DFT results

orthorhombic CFN2V [Cmcm]; r2SCAN+rVV10; modulus of rigidity: 33.2 GPa; E-modulus: 81.1 GPa; Poisson's ratio ν: 0.22; theoretical density: 3.44 g/cm3; bulk modulus B: 36.9 GPa; universal anisotropy: 2.3